First-principles data

Q: What does r²SCAN+rVV10 give for rhombohedral MgCd4Se5 [R3m, rhombohedral]?
A: The electron mass (in the ab plane) is 0.12 m_e and the electron mass (along c) is 0.14 m_e.

Q: What does r2SCAN give for In3Sn [P4/mmm]?
A: The volume is 26.5 Å³/atom.